Simulation summary

a-SiO2 (4.1 OH/nm²), Mo(C6H6)2 adsorbed on a full inhibitor layer of (dimethylamino)trimethylsilane (bound by SiMe3(NMe2) + H* → SiC3H9* + C2H7N; 2.8 per nm²), 1.45 nm² cell
functional: transition-state theory on rev-vdW-DF2//r2SCAN+rVV10
remark: not checked against measurements; a structure isn't fully relaxed; one patch of a glass that a learned potential made; the slab has a lower form; with estimated vibrations
Arrhenius E_a for molecular desorption at 250 °C: 0.40 eV
log10 of the molecular desorption rate constant in s⁻¹ at 150 °C: 11.6
log10 of the molecular desorption rate constant in s⁻¹ at 250 °C: 12.5